A neutral Ge vacancy in GeSi7 (Pmn21) (32-atom cell) was studied in LDA, where its calculated E$_{gap}$ (HOMO-LUMO) equals 0.000 eV.
Within MS-PBEl, a substitutional Pb impurity at the In site ($\mathrm{Pb_{In}}$) (site 2 of 2) in Al$_4$In$_2$N$_5$As (No. 156) (on 1 of 8 sublattice sites) is found to have a calculated E$_{gap}$ (HOMO-LUMO) of 0.000 eV.
Fe$_3$Li$_3$Cs$_3$AsS$_5$ (No. 1) (intermediate pair configuration) was studied in HSE06, where its calculated E$_{gap}$ (HOMO-LUMO) equals 0.990 eV, its total magnetic moment per cell equals 26 μB and its maximum local spin moment equals 3.642 μB.
A substitutional Bi impurity at the Se site ($\mathrm{Bi_{Se}}$) in Ag$_3$NO$_3$Se (No. 161) (on 1 of 4 sublattice sites) was studied in HSE06, where its calculated E$_{gap}$ (HOMO-LUMO) equals 0.000 eV, its total magnetic moment per cell equals 1 μB and its maximum local spin moment equals 0.192 μB.
Fe substituting for Ga in SC16 GaAs (Pa-3) (1 in 16) was studied in HSE06, where its calculated E$_{gap}$ (HOMO-LUMO) equals 0.149 eV, its total magnetic moment per cell equals 5 μB and its maximum local spin moment equals 3.676 μB.
A substitutional Co impurity at the Ru site ($\mathrm{Co_{Ru}}$) in Ga$_2$Ru (No. 70) (on 1 of 16 sublattice sites) was studied in r2SCAN, where its calculated E$_{gap}$ (HOMO-LUMO) equals 0.000 eV.
Within rev-vdW-DF2, the neutral S vacancy ($\mathrm{V_{S}}$) (site 1 of 4) in ZnCd$_5$S$_4$Te$_2$ (No. 156) (supercell of 36 atoms) is found to have a calculated E$_{gap}$ (HOMO-LUMO) of 0.000 eV.
Within DSH, a substitutional Ta impurity at the Mo site ($\mathrm{Ta_{Mo}}$) in MoYN$_3$ (No. 15) (on 1 of 8 sublattice sites) is found to have a calculated E$_{gap}$ (HOMO-LUMO) of 1.685 eV, a total magnetic moment per cell of 1 μB and a maximum local spin moment of 0.637 μB.
Ge$_3$Si$_2$ (No. 44) was studied in GFN1-xTB (tight binding), where its calculated E$_{gap}$ (HOMO-LUMO) equals 0.073 eV.
Within PBEsol, a neutral Ga antisite on the As site ($\mathrm{Ga_{As}}$) (site 2 of 4) in Al$_2$GaAs$_2$Sb (No. 1) (supercell of 48 atoms) is found to have a calculated E$_{gap}$ (HOMO-LUMO) of 0.000 eV.
A substitutional Te impurity at the Mg site ($\mathrm{Te_{Mg}}$) in periclase (magnesium monoxide) (on 1 of 27 sublattice sites) was studied in r2SCAN, where its calculated E$_{gap}$ (HOMO-LUMO) equals 1.782 eV.
A substitutional Pd impurity at the W site ($\mathrm{Pd_{W}}$) (site 1 of 2) in monoclinic tungstia (No. 14) (on 1 of 8 sublattice sites) was studied in HSE06, where its calculated E$_{gap}$ (HOMO-LUMO) equals 0.000 eV.
A substitutional Se impurity at the Cl site ($\mathrm{Se_{Cl}}$) in ReCl$_2$Br$_2$ (No. 71) (on 1 of 12 sublattice sites) was studied in HSE06+D3(BJ), where its calculated E$_{gap}$ (HOMO-LUMO) equals 0.782 eV, its total magnetic moment per cell equals 1 μB and its maximum local spin moment equals 1.381 μB.
The neutral Hg vacancy ($\mathrm{V_{Hg}}$) (site 1 of 7) in Hg$_7$Se$_3$Te$_4$ (No. 8) (supercell of 42 atoms) was studied in HSE06, where its calculated E$_{gap}$ (HOMO-LUMO) equals 0.000 eV.
The neutral Se vacancy ($\mathrm{V_{Se}}$) (site 4 of 4) in Sn$_2$Pb$_5$Se$_7$ (No. 71) (supercell of 28 atoms) was studied in HSE06, where its calculated E$_{gap}$ (HOMO-LUMO) equals 0.067 eV.
A substitutional Ir impurity at the Co site ($\mathrm{Ir_{Co}}$) (site 3 of 4) in Co$_8$Ge$_3$Si$_5$ (No. 146) (on 1 of 16 sublattice sites) was studied in r²SCAN+rVV10, where its calculated E$_{gap}$ (HOMO-LUMO) equals 0.000 eV.